Computed values

r²SCAN predicts that intermetallic FeCu4Au5 (P4/mmm) has a states at the Fermi level per eV per atom of its element (Fe 3d) of 0.89, a states at the Fermi level per eV per atom of its element (Cu 3d) of 0.094 and a states at the Fermi level per eV per atom of its element (Au 5d) of 0.11.